{"compound": "MgGaF5", "space_group": "C2221", "method": "r2SCAN+rVV10", "theoretical density [g/cm^3]": 4.15, "energy relative to the most stable decomposition products [meV per atom]": 15, "cohesive energy [eV per atom]": 4.65}